Simulation summary

- FePtPdNi (Pmmm), +1.5% biaxial strain in the (010) plane: PBEsol net moment 1.16 μB/atom